Calculated properties

freestanding (101)-oriented Hf0.5Zr0.5O2 thin film 8 cation layers thick, cut from the ferroelectric orthorhombic Pca2_1 phase, polar axis c, Hf and Zr in alternate planes, in-plane lattice relaxed, with areas as cut, with 1 × (OH⁻ added on the positive face and H⁺ added on the negative face) per 37 Å² cell; r2SCAN+rVV10 (remark: not checked against measurements; sensitive to the arrangement of H); vacuum level at the polarization's positive face minus that at its negative face: -0.05 eV
a free-standing (001) film of 6 cation layers cut from polar orthorhombic (Pca21) HfO2, polar axis c, with 1 × (O replaced by N on the positive face and H⁺ added on the negative face) per 26 Å² cell; PBEsol on r2SCAN+rVV10 geometries (remark: not checked against measurements; sensitive to the arrangement of H); vacuum level at the polarization's positive face minus that at its negative face: 0.53 eV
freestanding (011)-oriented ZrO2 thin film 7 cation layers thick, cut from the ferroelectric orthorhombic Pca2_1 phase, bulk P ∥ c, clean slab; HSE06 on r2SCAN+rVV10 geometries (remark: not checked against measurements; it may have no barrier to the lower form; only metastable); vacuum level at the polarization's positive face minus that at its negative face: -1.78 eV